Computed values

When the scheelite-type scandium orthovanadate (001) surface (slab thickness = 10.5 Å) is calculated with r²SCAN, the electron affinity is 5.3 eV. We ran HSE06 on the monoclinic NbRh (010) surface [P21/m, no. 11] (slab thickness = 9.1 Å) and found that its electron work function is 4.5 eV. When the neutral H interstitial in orthorhombic Nb6WIr [Amm2, no. 38] (32-site supercell) is calculated with LDA, the N(E) within ~0.4 eV of E_F is 0.656 states/eV per atom. We ran PBEsol0 on P on the S site (site 2 of 3) in orthorhombic Cd6S5Se [C222, no. 21] (1/10 substitution) (remark: doubtful: the moment doesn't fit the electron count, so bands are partly filled on this k-mesh) and found that its computed width of the largest electronic gap close to E_F is 1.099 eV, its computed E_gap (HOMO-LUMO) is 0.000 eV, its total spin magnetic moment of the cell is 0.748 μB and its largest local magnetic moment (spin contribution) is 0.212 μB. We ran HSE06 on Si substituting for Mg in rock-salt MgSe [Fm-3m] (1 in 27) and found that its substitution energy is 3.4 eV. When the monoclinic Ti4Ta4W3 (100) surface [C2/m, no. 12] (slab thickness = 14.4 Å) is calculated with HSE06, the N(E) within ~0.2 eV of E_F is 0.884 states/eV per atom. We ran PBEsol on a neutral S-on-Pd antisite defect in cubic PdSnS [P213, no. 198] (24-atom supercell, elemental reference states) and found that its defect formation energy is 1.2 eV. When the tetragonal Rh2In2Sn (100) surface [P4/mbm, no. 127] (slab thickness = 7.1 Å) is calculated with HSE06, the electron work function is 4.5 eV. When the wurtzite cuprous hydride (11-20) surface (slab thickness = 7.1 Å) is calculated with PBEsol, the valence band maximum below the vacuum level is 4.6 eV. When Pt on the Cd site in tetragonal cadmium silicon diphosphide [I-42d, no. 122] (1/10 substitution) is calculated with HSE06, the substitution energy is 0.3 eV. We ran r²SCAN on monoclinic LuPd2Au2 [C2/m, no. 12] and found that its enthalpy of formation is -0.7 eV/atom. When the tetragonal Au3Ag (100) surface [I4/mmm, no. 139] (slab thickness = 8.1 Å) is calculated with PET-MAD-S 1.6 (machine-learned potential), the E_surf is 1.0 J m-2. We ran r²SCAN on rhombohedral ZrTi6Ge4 [R-3m, no. 166] and found that its lattice parameter along the a axis is 5.461 Å, its cell parameter along the c axis is 21.14 Å, its ρ_calc is 6.104 g/cm^3, its mean nearest-neighbour (NN) spacing is 2.690 Å and its shortest interatomic contact is 2.666 Å. We ran mTASK on orthorhombic HgZnSe2 [Pmn21, no. 31] (remark: doubtful) and found that its harmonic mean of the directional hole effective masses is 0.257 m_0. When Sb on the Ge site in hexagonal Y5Ge3 [P63/mcm, no. 193] (1/12 substitution) is calculated with vdW-DF-cx, the N(E) within ~0.4 eV of E_F is 0.658 states/eV per atom. We ran mBEEF on Ta on the Zn site in LiNbO3-type zinc metatitanate (1/8 substitution) and found that its total spin magnetic moment of the cell is 3 μB and its largest local magnetic moment (spin contribution) is 0.500 μB.